Calculated properties

According to r2SCAN meta-GGA, Zn3TiHf [Cmcm] has a formation energy of -0.23 eV per atom.

At the r2SCAN meta-GGA level, K5CmMo4O16 [P2/m] shows a formation energy of -2.42 eV per atom.

At the r2SCAN+U level, MnPb5Sb2O11 [Cmcm] shows a formation energy of -1.58 eV per atom.

According to r2SCAN meta-GGA, ZrRh4Zn2Ga [P4/mmm] has a formation energy of -0.78 eV per atom.

According to r2SCAN meta-GGA, Na3FeSe3 [P21/c] has a formation energy of -1.04 eV per atom.

At the r2SCAN meta-GGA level, IrNi8Fe2 [C2/m] shows a formation energy of -0.06 eV per atom.

At the r2SCAN+rVV10 level, PaTe2I2 [C2/m] shows a formation energy of -0.93 eV per atom.

According to r2SCAN+rVV10, PuBaTl2Cl8 [P2/m] has a formation energy of -2.03 eV per atom.

According to r2SCAN meta-GGA, Rh6RuCo [P4/mmm] has a formation energy of 0.02 eV per atom.

At the r2SCAN meta-GGA level, Ni5CuTe8 [F-43m] shows a formation energy of -0.20 eV per atom.

According to r2SCAN meta-GGA, AuFeV [I4mm] has a formation energy of -0.06 eV per atom.

At the r2SCAN meta-GGA level, ZrTi4N2 [R-3m] shows a formation energy of -1.16 eV per atom.

According to r2SCAN+rVV10, SnAg2Rb2Te4 [Fmm2] has a formation energy of -0.61 eV per atom.

According to r2SCAN meta-GGA, LiAc3B2O8 [P-3m1] has a formation energy of -3.24 eV per atom.

At the r2SCAN meta-GGA level, Ni3SiB [C2/m] shows a formation energy of -0.36 eV per atom.

According to r2SCAN meta-GGA, Rh4MgY [F-43m] has a formation energy of -0.56 eV per atom.